{"formula": "A15 Cr3Rh", "sg": "Pm-3n", "case": "Cu substituting for Rh, 1 in 8", "xc": "rev-vdW-DF2", "remark": "doubtful: it includes the strain energy of another functional's geometry", "substitution energy [eV]": 0.55}